Computed values

r2SCAN+rVV10 run on orthorhombic InGaAlSb3 (Imm2), (001) face, terminated by a half layer of In over Sb and Ga, from the bulk band edges finished: CBM depth below vacuum = 3.76 eV
r²SCAN run on monoclinic Zn2Te3O8 (C2/c), (111) face, terminated by Te over ZnO3, from the bulk band edges finished: CBM depth below vacuum = 2.59 eV
r²SCAN run on Ba2ZnGe2O7 (P-421m), (110) surface, ending in GeO over 2 O, from the bulk band edges finished: CBM depth below vacuum = 3.07 eV
HSE06 run on rhombohedral MgGeF6 (R-3), (01-12) face, terminated by F over 2 F, from the bulk band edges finished: CBM depth below vacuum = 3.64 eV
r2SCAN+U run on triclinic Fe2B2O5 (P-1), (10-1) face, terminated by O over Fe, B and 2 O, from the bulk band edges finished: CBM depth below vacuum = 2.13 eV
HSE06 run on monoclinic MgGa2TeO6 (C2/c), (100) face, terminated by Ga over O, from the bulk band edges finished: CBM depth below vacuum = 2.37 eV
r²SCAN run on tetragonal ZrGeO4 (I41/amd), (101) face, terminated by Zr over 2 O, from the bulk band edges finished: CBM depth below vacuum = 1.57 eV
HSE06 run on rhombohedral Ag3NSeO3 (R3c), (0001) face, terminated by a half layer of Ag over 3 O, from the bulk band edges finished: CBM depth below vacuum = 4.51 eV